the aqueous cleavage of the Si-N bond of Si(NH2)(OH)2-NHSiH3 (a cluster model of silicon nitride) by water (helped by H3PO4), 3 further explicit waters, etchant at 1 mol/L, associative path
functional: ωB97M-V/C-PCM//B3LYP-D4
remark: this method missed its lab check; another of the molecules may react from a side branch more easily; ωB97M-V's Si-N barriers are far below those from measured etch rates
ΔG‡ at 25 °C (maximum rise in G from the reactants or any prior minimum): 29.7 kJ mol⁻¹
log10 of the Eyring rate constant per bond (s⁻¹) at 25 °C and 1 M etchant: 7.6

cleavage of the Ge-H bond of Ge(SiH3)3-H (a cluster model of SiGe) by OH⁻ with N(CH3)4⁺ in aqueous solution, 1 M pre-complexed etchant, +3 explicit H2O, direct reaction, no adduct formed
functional: ωB97M-V/SMD//B3LYP-D4
remark: this method missed its lab check; rough, as its top isn't a saddle; ωB97M-V's barriers for Ge and SiGe are far above those from measured etch rates
ΔG‡ at 25 °C (maximum rise in G from the reactants or any prior minimum): 117.5 kJ mol⁻¹
log10 k (Eyring, per bond, k in s⁻¹, 25 °C, 1 M preassociated etchant): -7.8

the aqueous cleavage of the Ge-Si bond of Ge(SiH3)(OH)F-SiH3 (a cluster model of SiGe) by water, 3 further explicit waters, in pure water, an alternative to the lowest path found, direct path with no adduct
functional: ωB97M-V/SMD//B3LYP-D4
remark: this method missed its lab check; ωB97M-V's barriers for Ge and SiGe are far above those from measured etch rates
ΔG‡ at 25 °C (maximum rise in G from the reactants or any prior minimum): 160.3 kJ mol⁻¹

HF2⁻-mediated Ge–O cleavage of Ge(OH)3-OSiH3, a cluster model of oxidized SiGe, in aqueous solution, 4 added explicit waters, c(etchant) = 1 mol/L, along the associative path
functional: LC-ωPBE-D3(BJ)/SMD//B3LYP-D4
remark: this method missed its lab check
ΔG‡ at 25 °C (maximum rise in G from the reactants or any prior minimum): 43.0 kJ mol⁻¹
log10 of the Eyring rate constant per bond (s⁻¹) at 25 °C and 1 M etchant: 5.3

aqueous etching of the B–O linkage of the cluster B(OH)F-OSi(OH)3, modelling borosilicate glass, by HF in combination with H3PO4, 3 extra explicit H2O, [preassociated etchant] = 1 M, associative alternative to the lowest-energy path found
functional: r2SCAN-D4/SMD//B3LYP-D4
remark: this method missed its lab check; rough, as a constrained structure stands in for a saddle
ΔG‡ at 25 °C (maximum rise in G from the reactants or any prior minimum): 50.0 kJ mol⁻¹

aqueous Ga–P oxidation reaction between H2O2 and the Ga(OH)2(H2O)–PH2 molecular cluster model of GaP, reactants plus 3 explicit H2O, etchant conc. 1 M, multistep oxidative route
functional: ωB97M-V/C-PCM//B3LYP-D4
remark: this method missed its lab check; probably too high, as this functional overestimates saddles with a long O-O bond; the metal has fewer neighbors than in many solids, so may react far more easily than its film; the metal may hold too few waters; ωB97M-V's barriers on metals are below measured ones
ΔG‡ at 25 °C (maximum rise in G from the reactants or any prior minimum): 99.0 kJ mol⁻¹
log10 of the Eyring rate constant per bond (s⁻¹) at 25 °C and 1 M etchant: -4.5

aqueous PAA/HF oxidation of the Si-H bond, with Si(SiH3)(OH)2-H as a cluster model of silicon, 3 further explicit H2O molecules, [etchant] 1 M, preassociated, alternative path, one-step oxidation pathway
functional: PBE0-D3(BJ)/SMD//B3LYP-D4
remark: this method missed its lab check
ΔG‡ at 25 °C (maximum rise in G from the reactants or any prior minimum): 93.6 kJ mol⁻¹

cleavage of the Ge–O bond by aqueous HF2⁻ in the Ge(OH)3-OGe(OH)3 cluster model of GeO2, 1 further explicit water, etchant at 1 mol/L, associative path
functional: ωB97M-V/C-PCM//B3LYP-D4
remark: this method missed its lab check; with so few waters the barrier may be far off
ΔG‡ at 25 °C (maximum rise in G from the reactants or any prior minimum): 21.2 kJ mol⁻¹
log10 of the Eyring rate constant per bond (s⁻¹) at 25 °C and 1 M etchant: 9.1

H3O⁺-assisted hydrolysis of TaO(OH)2–OTaO(OH)2 (a cluster mimicking Ta2O5) at the Ta–O bond in water, with 2 extra water molecules treated explicitly, 1 mol L⁻¹ etchant, via hydrolysis
functional: LC-ωPBE-D3(BJ)/SMD//B3LYP-D4
remark: this method missed its lab check; rough, as its top isn't a saddle; the metal has fewer neighbors than in many solids, so may react far more easily than its film; the metal may hold too few waters; ωB97M-V's barriers on metals are below measured ones; forms with a further bridge, which can be much lower, were left out
ΔG‡ at 25 °C (maximum rise in G from the reactants or any prior minimum): 55.6 kJ mol⁻¹
log10 of the Eyring rate constant per bond (s⁻¹) at 25 °C and 1 M etchant: 3.0

aqueous-phase Si–O bond scission by H3PO4 + H3O⁺ in the SiO2 model cluster Si(OSiH3)(OH)F-OSiH3, with 3 extra water molecules treated explicitly, 1 mol L⁻¹ preassembled etchant, via an associative pathway
functional: LC-ωPBE-D3(BJ)/SMD//B3LYP-D4
remark: this method missed its lab check
ΔG‡ at 25 °C (maximum rise in G from the reactants or any prior minimum): 68.6 kJ mol⁻¹
log10 k (Eyring, per bond, k in s⁻¹, 25 °C, 1 M preassociated etchant): 0.8

aqueous-phase Si-C oxidation of SiF3-CH2SiH3 (cluster model of either SiC or SiCO) by H2O2, reactants plus 3 explicit H2O, etchant conc. 1 M, multistep oxidative route
functional: r2SCAN-D4/SMD//B3LYP-D4
remark: this method missed its lab check
ΔG‡ at 25 °C (maximum rise in G from the reactants or any prior minimum): 74.1 kJ mol⁻¹
log10 of the Eyring rate constant per bond (s⁻¹) at 25 °C and 1 M etchant: -0.2

the aqueous cleavage of the Mo-O bond of MoO2(OH)-OMoO2OH (a cluster model of MoO3) by acetic acid, 3 further explicit waters, etchant at 1 mol/L, a path on which the metal first binds the new group
functional: ωB97M-V/C-PCM//B3LYP-D4
remark: this method missed its lab check; the metal has fewer neighbors than in many solids, so may react far more easily than its film; the metal may hold too few waters; ωB97M-V's barriers on metals are below measured ones; forms with a further bridge, which can be much lower, were left out
ΔG‡ at 25 °C (maximum rise in G from the reactants or any prior minimum): 57.3 kJ mol⁻¹
log10 of the Eyring rate constant per bond (s⁻¹) at 25 °C and 1 M etchant: 2.8